Task: estimate the r2SCAN+rVV10 result for the reaction [C2H3O2]* + RuCpEt(CO)2 → [C2H3O2]Ru(C5H5)Et(CO)* + CO (RuCpEt(CO)2 = dicarbonyl(cyclopentadienyl)(ethyl)ruthenium) at a full inhibitor layer of acetic acid (bound by AcOH → C2H3O2* + ½ H2; 5.6 per nm²), less one molecule per cell, on TiN (100), bare (cell footprint 1.78 nm²) (remark: not checked against measurements; from a constrained structure, not a true saddle).
Answer: transition-state energy (relative to the separated reactants) 2.36 eV and activation barrier (from the adsorbed state) 3.60 eV